Simulation summary

With PBEsol on HSE06 geometries, we obtain for Cr on B's site in BN in F-43m (charge 0, spin 3/2, about C2v symmetry) a total boron spin population of 0.26 electrons, a total chromium spin population of 2.48 electrons and a total nitrogen spin population of 0.26 electrons.